Computed values

## tetragonal Ba-Sr-Ca compound BaSr8Ca4(100) slab in No. 87, slab thickness = 14.8 Å
SOGGA results
DOS near E_F (about ±0.2 eV): 1.395 states/eV per atom